Relaxed structures from a DFT study of the recoil ejection of Cl from the surface of hydroxylated α-Al2O3(0001), with 15.3 bridging OH per nm², then modified (OH replaced by Cl: 0.7 per nm²)

They can include metastable forms, forms that only their symmetry keeps from distorting, and reference structures, such as a clean host or a free molecule. Many lattices were held, and may come from another functional. Learned potentials proposed many of the starting structures, and made any amorphous part.

A slab (49 Al, 1 Cl, 20 H and 83 O atoms), relaxed in r2SCAN with the first 35 atoms held:
153
Lattice="12.5758 0 0 -6.2879 10.891 0 0 0 21.7" pbc="T T F"
Al 0.001 0 2
Al 8.085 1.556 2
Al 3.594 3.112 2
Al -0.897 4.668 2
Al 7.187 6.224 2
Al 2.696 7.78 2
Al -1.796 9.335 2
O 11.002 0.59 2.137
O 1.299 1.069 2.137
O 3.871 1.453 2.137
O 6.511 2.146 2.137
O 9.383 2.625 2.137
O -0.621 3.009 2.137
O 2.019 3.702 2.137
O 4.892 4.181 2.137
O 7.464 4.565 2.137
O -2.472 5.258 2.137
O 0.401 5.737 2.137
O 2.972 6.121 2.137
O 5.612 6.814 2.137
O -4.091 7.293 2.137
O -1.519 7.677 2.137
O 1.121 8.369 2.137
O 3.994 8.848 2.137
O 6.565 9.233 2.137
O -3.37 9.925 2.137
O -0.498 10.404 2.137
O 2.074 10.789 2.137
Al 5.391 1.038 3.002
Al 0.899 2.594 3.002
Al 8.984 4.149 3.002
Al 4.492 5.705 3.002
Al 0.001 7.261 3.002
Al -4.491 8.817 3.002
Al 3.594 10.373 3.002
Al 2.693 0.52 3.275
Al 10.78 2.076 3.281
Al 6.291 3.633 3.276
Al 1.796 5.185 3.282
Al -2.695 6.739 3.279
Al 5.393 8.297 3.28
Al 0.9 9.855 3.278
O 4.268 0.067 4.265
O 6.79 0.559 4.274
O 9.595 0.927 4.276
O -0.214 1.619 4.275
O 2.298 2.118 4.271
O 5.103 2.491 4.275
O 7.867 3.175 4.275
O 10.383 3.67 4.274
O 0.615 4.047 4.275
O 3.378 4.738 4.28
O 5.891 5.227 4.275
O 8.7 5.598 4.275
O -1.111 6.289 4.279
O 1.399 6.794 4.295
O 4.211 7.162 4.287
O 6.971 7.841 4.278
O -3.094 8.336 4.271
O -0.278 8.714 4.291
O 2.481 9.391 4.287
O 4.988 9.885 4.285
O -4.778 10.265 4.273
Al -1.814 9.335 5.141
Al 8.087 1.559 5.155
Al 3.587 3.116 5.153
Al -0.897 4.663 5.16
Al 7.192 6.217 5.157
Al 2.707 7.777 5.164
Al -6.285 10.889 5.153
Al 5.375 1.065 5.587
Al 0.894 2.592 5.61
Al 8.985 4.142 5.614
Al 4.499 5.701 5.616
Al -0.004 7.255 5.619
Al -4.503 8.809 5.612
Al 3.602 10.371 5.616
O -0.738 10.316 6.419
O 8.358 0.078 6.458
O 11.198 0.478 6.457
O 1.127 0.958 6.452
O 3.867 1.679 6.455
O 6.702 2.009 6.466
O 9.197 2.503 6.454
O -0.622 3.232 6.459
O 2.207 3.585 6.463
O 4.716 4.068 6.465
O 7.465 4.782 6.459
O -2.285 5.141 6.466
O 0.218 5.629 6.468
O 2.967 6.343 6.464
O 5.801 6.702 6.468
O 8.304 7.181 6.465
O -1.523 7.902 6.46
O 1.328 8.291 6.53
O 3.781 8.755 6.533
O 6.561 9.452 6.463
O -3.197 9.804 6.466
Al 0.786 9.901 7.254
Al 2.703 0.519 7.387
Al 10.789 2.068 7.411
Al 6.311 3.61 7.393
Al 1.797 5.16 7.397
Al -2.692 6.728 7.395
Al 5.408 8.301 7.419
Al 0.008 0.027 7.717
Al 8.11 1.55 7.741
Al 3.589 3.125 7.724
Al -0.923 4.67 7.74
Al 7.166 6.236 7.729
Al -1.845 9.341 7.726
Al 2.702 7.745 7.753
O -0.259 8.902 8.507
O 7.014 0.362 8.571
O 9.643 1.154 8.593
O -0.384 1.549 8.602
O 2.462 1.996 8.606
H 0.361 2.175 8.639
O 5.128 2.632 8.565
O 7.673 3.073 8.612
O 10.511 3.551 8.588
O 0.624 4.197 8.565
O 3.18 4.641 8.621
O 6.056 5.09 8.613
O 8.708 5.769 8.57
O -1.312 6.207 8.622
O 1.535 6.636 8.582
H -0.55 6.815 8.636
O 4.256 7.28 8.555
O 6.774 7.763 8.626
O -2.933 8.209 8.626
O 5.147 9.81 8.58
O -4.748 10.434 8.563
O -2.208 10.875 8.612
H 4.827 0.609 8.651
H 8.441 3.672 8.669
H 3.927 5.266 8.666
H 7.523 8.384 8.676
H 9.898 0.238 8.783
H 7.4 0.05 9.401
H -0.022 9.099 9.418
H 2.826 1.719 9.453
H 5.312 2.865 9.479
H 10.731 3.188 9.453
H 0.809 4.375 9.49
H 6.44 4.811 9.451
H 8.879 5.995 9.488
H 1.808 6.437 9.483
H 4.384 7.51 9.48
H -2.545 7.921 9.459
H 5.334 9.609 9.502
H -4.593 10.667 9.482
Cl 2.417 9.166 9.713
